Simulation summary

r2SCAN run on Al₅Y₃O₁₂ garnet, Pb substituting for Y (Pb_{Y}) finished: shortest Pb–O separation, defect charge +1 = 2.24 Å, magnitude of the Pb displacement from its lattice site for defect charge +1 = 0.01 Å, shortest Pb–O separation, defect charge 0 = 2.36 Å, magnitude of the Pb displacement from its lattice site for defect charge 0 = 0.00 Å